DFT results

Compound	System	Functional	Shortest Rh-N distance to the leaving ligand in the reactant [Å]	Longest Rh-N bond length to the leaving ligand in the reactant [Å]	Cumulative Wiberg-Mayer bond order of the leaving ligand to the remaining fragment	Bader charge of the leaving ligand in the reactant [e]	Electronic dissociation energy with fragments kept at their geometries in the reactant [kJ/mol]
gas-phase reaction Rh(Me-amd)(cod) → Rh(cod) + Me-amd	Me-amd: N,N'-dimethylacetamidinato, cod: 1,5-cyclooctadiene	PBE0-D3(BJ)	2.070	2.073	0.82	-0.46	412